First-principles data

With DFT-HSE06, we obtain for a mercury-on-aluminum substitution in wurtzite aluminum nitride in P63mc (charge +1, spin 1, about Cs symmetry, nucleus: Hg with 4 N at 2.11 to 2.26 Å, part of the defect, 2.26 Å from the atom with the most spin) (remark: the isotropic part lacks core polarization) a Fermi contact hyperfine coupling of ¹⁹⁹Hg of -1516 MHz and an anisotropic ¹⁹⁹Hg hyperfine constant b (A∥ = a + 2b) of -46.1 MHz.